Computed values

BiGaSb$_6$Se$_4$Te$_8$, isolated sheet by PBEsol -> E$_{mix}$ (reference: BiSb$_3$Se$_2$Te$_4$ and GaSb$_3$Se$_2$Te$_4$ sheets of the same type) 3.339 meV atom⁻¹